With HSE06 hybrid DFT, we obtain for Fe1 O6 Rh1 Sr2 in Fm-3m a calculated band gap of 0.00 eV.

With r²SCAN+rVV10, we obtain for KInPuCl5 in P-1 an electron mass (along c) of 26 m_e.

Calculations on Cu5 Rh1 Zr6 in Cmmm with r2SCAN meta-GGA yield a states at the Fermi level per eV per atom of its element (Zr 4d) of 1.09, a states at the Fermi level per eV per atom of its element (Rh 4d) of 0.31 and a states at the Fermi level per eV per atom of its element (Cu 3d) of 0.17.

Calculations on Ga1 In4 Mg2 in P1 with r2SCAN meta-GGA yield an electrons per atom (filled shells, Ga 4p) of 2.0 and a band centre from the Fermi level (filled shells, Ga 4p) of -3.56 eV.